At the DFT (LDA) level, tin monoselenide (SnSe) (space group P6̄m2) shows an elastic tensor component C13 of 48.10 GPa, an elastic tensor component C33 of 149.0 GPa, an elastic tensor component C44 of 23.16 GPa, a ν_VRH of 0.364, an isotropic aggregate V_P of 3.372 km/s and a transverse sound velocity v_t of the polycrystalline aggregate of 1.559 km/s. When SnSe (Pnma) is measured, the Poisson's ratio is 0.37 (ultrasonic pulse echo) and the transverse speed of sound is 1250 m/s (ultrasonic pulse echo). When SnSe (α, Pnma) is measured, the longitudinal speed of sound is 2717 m/s. At the DFT-PBEsol level, CoPtCu₆ (space group P6̄m2) shows an elastic tensor component C13 of 119.2 GPa, an elastic tensor component C33 of 312.8 GPa, an elastic tensor component C44 of 48.73 GPa, a maximum local spin moment of 1.485 Bohr magnetons, a ν_VRH of 0.364 and an isotropic aggregate V_P of 4.832 km/s. At the DFT-PBEsol level, UAgSn (space group P6₃/mmc) shows an elastic tensor component C13 of 65.39 GPa, an elastic tensor component C33 of 155.2 GPa, an elastic tensor component C44 of 64.16 GPa, a maximum local spin moment of 2.271 Bohr magnetons, a ν_VRH of 0.303 and an isotropic aggregate V_P of 3.670 km/s. At the DFT-PBEsol level, Ba₂AsH (space group P4/nmm) shows an elastic tensor component C13 of 15.58 GPa, an elastic tensor component C33 of 92.03 GPa, an elastic tensor component C44 of 13.13 GPa, a ν_VRH of 0.271, an isotropic aggregate V_P of 3.428 km/s and a transverse sound velocity v_t of the polycrystalline aggregate of 1.921 km/s.